Task: estimate the PBEsol on HSE06 geometries result for V_Ga–Sc_Ga in hexagonal gallium mononitride (charge 0, spin 3/2, about Cs symmetry, nucleus: Ga with 4 N at 1.93 to 1.94 Å, 1.94 Å from the atom with the most spin, mean of 2 alike) (remark: the isotropic part lacks core polarization).
Answer: gallium-69 contact hyperfine constant -27.6 MHz and anisotropic part (A∥ − a_iso)/2 of the ⁶⁹Ga hyperfine interaction 1.25 MHz

Q: What does DD-PBE0 on HSE06 geometries give for Mo on Ga's site in β-Ga2O3 in C2/m (charge 0, spin 3/2, on the Ga site with 6 O at a mean 2.00 Å, about Cs symmetry, nucleus: Ga with 6 O at 1.93 to 2.09 Å, 3.12 Å from the atom with the most spin, mean of 2 alike) (remark: the isotropic part lacks core polarization)?
A: The gallium-69 contact hyperfine constant is 33.4 MHz and the anisotropic part (A∥ − a_iso)/2 of the ⁶⁹Ga hyperfine interaction is 0.78 MHz.

Q: What does HSE06 hybrid DFT give for Sn_Ga–N_As in zinc blende gallium monoarsenide in F-43m (charge 0, spin 1/2, about C3v symmetry, nucleus: Ga with 4 As at 2.46 Å, 10.39 Å from the atom with the most spin, mean of 3 alike) (remark: the isotropic part lacks core polarization)?
A: The gallium-69 contact hyperfine constant is 37.1 MHz and the anisotropic part (A∥ − a_iso)/2 of the ⁶⁹Ga hyperfine interaction is 1.23 MHz.

Q: What does DD-PBE0 on HSE06 geometries give for the P_Ga defect in zinc blende gallium monophosphide in F-43m (charge -1, spin 1/2, about C3v symmetry, nucleus: Ga with 4 P at 2.36 Å, 7.77 Å from the atom with the most spin, mean of 6 alike) (remark: the isotropic part lacks core polarization)?
A: The gallium-69 contact hyperfine constant is 50.2 MHz and the anisotropic part (A∥ − a_iso)/2 of the ⁶⁹Ga hyperfine interaction is 1.07 MHz.

Q: What does HSE06 hybrid DFT give for Mg_Al–Ga_Al in sapphire (aluminum(III) oxide) (charge +1, spin 1, about C1 symmetry, nucleus: Ga with 6 O at 1.90 to 2.06 Å, part of the defect, 4.86 Å from the atom with the most spin) (remark: the isotropic part lacks core polarization)?
A: The gallium-69 contact hyperfine constant is -7.28 MHz and the anisotropic part (A∥ − a_iso)/2 of the ⁶⁹Ga hyperfine interaction is 0.54 MHz.